Calculated properties

orthorhombic IrSi; WC (remark: doubtful: it includes the strain energy of another functional's geometry); energy of formation: -0.72 eV/atom; vs observed: formation enthalpy -133.89 kJ/mol
WMoS3Te [Pmn21]; vdW-DF2 (remark: doubtful: it includes the strain energy of another functional's geometry); energy of formation: -0.53 eV/atom